With r2SCAN, we obtain for polar orthorhombic (Pca21) Hf0.5Zr0.5O2 with Ga on 6.25% of the cation sites and compensating vacancies on 1.56% of the O sites (uniform cation-plane-crossing switching path through Pbcm (oxygen crosses), (111) film, ε_biax = +1%, one quasirandom Hf15Zr15Ga2O63 cell) (remark: not checked against measurements) a ferroelectric switching barrier of 163.3 meV per formula unit, a ΔE(reversed − initial), same dopant site occupancy of 8.9 meV per formula unit and a Psp (half the switching charge along c) of 74.1 μC cm⁻².

Calculations on the reaction O-H* + SiH4 → O-SiH3* + H2 on a-Al2O3 with a surface OH coverage of 7.2 per nm² (1.11 nm² slab cell, gas phase at 10 Pa) with transition-state theory on rev-vdW-DF2//r2SCAN+rVV10 (remark: this method missed its lab check on sticking probabilities; a higher saddle may lie on the way; an unconfirmed saddle; an upper limit; from a constrained structure, not a true saddle; includes a surface proton's move; one patch of a glass that a learned potential made; other bonds change too; the slab has a lower form) yield an Arrhenius parameter Ea for the rate constant from the adsorbed state at 250 °C of 0.64 eV and a log10 of the first-order rate constant for reaction of the adsorbed species, in s⁻¹, at 250 °C of 5.4.